{"compound": "Mg(OH)2/Bi2Se3 van der Waals heterostructure", "method": "r2SCAN+rVV10 with HSE06 band edges", "remark": "unreliable, as it has next to no gap; this method failed a lab check: barrier for holes", "valence band offset ΔEv (positive if lower in Mg(OH)2) [eV]": -0.473}